Calculated properties

crystal & space group & method & density [g/cm³] & energy above competing phases [meV/atom] & cohesive energy [eV/atom] \\
\hline
La2OTe2 & Ibam, no. 72 & r²SCAN & 6.40 & 46 & 5.60 \\